| Crystal | Symmetry | System | Functional | Result |
|---|---|---|---|---|
| NiFe5Cr | R3m | - | MEAM (force field) | G_Hill 47.42 GPa; Young's modulus (Voigt–Reuss–Hill average) 130.7 GPa; elastic stiffness constant C11 272.7 GPa; elastic stiffness constant C12 146.9 GPa; elastic stiffness constant C13 125.7 GPa; elastic stiffness constant C33 273.9 GPa |
| Ga2Al2ScN5 | I-4m2 | - | MACE-MPA-0+D3(BJ) (machine-learned potential) | G_Hill 74.85 GPa; Young's modulus (Voigt–Reuss–Hill average) 195.6 GPa; elastic stiffness constant C11 331.3 GPa; elastic stiffness constant C12 45.71 GPa; elastic stiffness constant C13 139.5 GPa; elastic stiffness constant C33 210.0 GPa |
| Hf3PtSe8 | P1 | P1 order | PET-OMAD-S+D3(BJ) (machine-learned potential) | G_Hill 25.47 GPa; Young's modulus (Voigt–Reuss–Hill average) 64.29 GPa; highest Γ-point phonon frequency of the simulation cell 238.4 1/cm; Poisson's ratio (Hill) 0.262 |
| Ta2Na2Se3S | P3m1 | - | r2SCAN | G_Hill 49.62 GPa; Young's modulus (Voigt–Reuss–Hill average) 122.2 GPa; elastic stiffness constant C11 159.7 GPa; elastic stiffness constant C12 45.26 GPa; elastic stiffness constant C13 36.93 GPa |
| Al3In2As4Sb | Imm2 | - | PBEsol | G_Hill 31.09 GPa; Young's modulus (Voigt–Reuss–Hill average) 79.80 GPa; Poisson's ratio (Hill) 0.283; empirically predicted hardness H_V 4.694 GPa; longitudinal acoustic velocity (polycrystalline average) 4.698 km/s |
| Pb5Se4Te | P-3m1 | - | PET-OMat-S (machine-learned potential) | G_Hill 7.20 GPa; Young's modulus (Voigt–Reuss–Hill average) 20.23 GPa; relative energy vs. P3m1 ordering -2.311 meV/atom; Poisson's ratio (Hill) 0.404 |
| Ga4NP2Sb | P3m1 | - | PET-OMat-S (machine-learned potential) | G_Hill 30.52 GPa; Young's modulus (Voigt–Reuss–Hill average) 79.54 GPa; elastic stiffness constant C11 97.81 GPa; elastic stiffness constant C12 48.59 GPa; elastic stiffness constant C13 44.00 GPa; elastic stiffness constant C33 144.1 GPa |
| CuCoTi2 | P4/mmm | - | MACE-MPA-0 (machine-learned potential) | G_Hill 21.08 GPa; Young's modulus (Voigt–Reuss–Hill average) 60.06 GPa; elastic stiffness constant C11 147.8 GPa; elastic stiffness constant C12 125.4 GPa; elastic stiffness constant C13 126.3 GPa; elastic stiffness constant C33 140.5 GPa |
| BiNa2Cs | Fm-3m | - | PBEsol+D3 | G_Hill 10.51 GPa; Young's modulus (Voigt–Reuss–Hill average) 26.25 GPa; elastic stiffness constant C11 36.49 GPa; elastic stiffness constant C12 7.86 GPa; elastic stiffness constant C44 8.53 GPa |
| YOI | R-3m | - | PET-OMAD-S+D3(BJ) (machine-learned potential) | G_Hill 24.51 GPa; Young's modulus (Voigt–Reuss–Hill average) 63.06 GPa; elastic stiffness constant C11 118.4 GPa; elastic stiffness constant C12 47.96 GPa; elastic stiffness constant C13 18.62 GPa; elastic stiffness constant C33 65.54 GPa |
| MgPd5Sn | P4/mmm | - | PET-OMat-S (machine-learned potential) | G_Hill 38.42 GPa; Young's modulus (Voigt–Reuss–Hill average) 104.1 GPa; elastic stiffness constant C11 152.8 GPa; elastic stiffness constant C12 89.32 GPa; elastic stiffness constant C13 111.4 GPa; elastic stiffness constant C33 144.3 GPa |
| Al4CN2O | I-42m | - | PBEsol | G_Hill 99.02 GPa; Young's modulus (Voigt–Reuss–Hill average) 251.1 GPa; elastic stiffness constant C11 240.0 GPa; elastic stiffness constant C12 153.6 GPa; elastic stiffness constant C13 139.7 GPa |
| Zn3Hg2S2Te3 | R3m | - | Stillinger-Weber (force field) | G_Hill 22.93 GPa; Young's modulus (Voigt–Reuss–Hill average) 61.63 GPa; elastic stiffness constant C11 101.0 GPa; elastic stiffness constant C12 53.16 GPa; elastic stiffness constant C13 46.20 GPa; elastic stiffness constant C33 99.53 GPa |
| Al3Ga5Se5S3 | P3m1 | - | SevenNet-l3i5+D3(BJ) (machine-learned potential) | G_Hill 13.56 GPa; Young's modulus (Voigt–Reuss–Hill average) 35.50 GPa; elastic stiffness constant C11 89.07 GPa; elastic stiffness constant C12 35.99 GPa; elastic stiffness constant C13 8.82 GPa; elastic stiffness constant C33 35.17 GPa |
| CuCr3 | Cmmm | - | SevenNet-0 (machine-learned potential) | G_Hill 43.16 GPa; Young's modulus (Voigt–Reuss–Hill average) 120.0 GPa; Poisson's ratio (Hill) 0.390; longitudinal acoustic velocity (polycrystalline average) 5.517 km/s; speed of sound (shear waves, polycrystal) 2.344 km/s; θ_D^el 348.5 K |
| CdCuTlS2 | P2/c | - | PET-MAD-S 1.6 (machine-learned potential) | G_Hill 8.89 GPa; Young's modulus (Voigt–Reuss–Hill average) 23.94 GPa; Poisson's ratio (Hill) 0.346; longitudinal acoustic velocity (polycrystalline average) 2.524 km/s; speed of sound (shear waves, polycrystal) 1.225 km/s; θ_D^el 140.3 K |